Simulation summary

YAgGa (P-6m2) by PBEsol -> density of states within about 0.4 eV of the Fermi energy 0.524 states/eV per atom, Hill shear modulus 44.55 GPa, polycrystalline Young's modulus (Hill) 113.9 GPa, single-crystal elastic constant C11 171.1 GPa, single-crystal elastic constant C12 65.97 GPa, single-crystal elastic constant C13 53.35 GPa
AlB2-type TaB2 (P6/mmm) by WC -> density of states within about 0.4 eV of the Fermi energy 0.339 states/eV per atom